Simulation summary

Within HSE06, monoclinic Mg₄IrBi [C2/c, no. 15] is found to have a calculated band gap of 0.0 eV. Within r2SCAN, orthorhombic Bi₂NbO₅F [Pca2₁, no. 29] is found to have a volume per atom of 14 A^3/atom. Within r2SCAN, Yb2Co3Ga9 [Cmcm] is found to have a N(EF) of 0.64 per eV per atom. Within r2SCAN, auerbakhite (Tl₂MnAs₂S₅) is found to have a maximum spin moment within an atomic sphere of 4.33 μ_B and an energy difference E_non-AM − EAM between the most stable non-altermagnetic and altermagnetic orders of -0.2 meV per magnetic atom. Within r2SCAN, CsC2O2 [C2/m] is found to have a bulk modulus B of 19 GPa. orthorhombic CuInZrSe₃ [Cmcm, no. 63] was studied in r2SCAN, where its modulus of rigidity equals 20.9 GPa, its Young's modulus E equals 53.0 GPa, its transverse contraction ratio equals 0.27, its mass density equals 5.98 g cm⁻³, its incompressibility K equals 35.7 GPa and its universal anisotropy index A^U equals 3.3. Within r2SCAN, tetragonal Pd₉SnBi₂ [P4/mmm, no. 123] is found to have an average atomic basin volume of palladium from Bader analysis of 16.5 Å3, an average atomic basin volume of tin from Bader analysis of 15.7 Å3 and an average atomic basin volume of bismuth from Bader analysis of 18.9 Å3. triclinic Cs₂Li₂FeO₄ [P-1, no. 2] was studied in r²SCAN+U, where its magnetic moment per atom equals 0.0 μ_B/atom.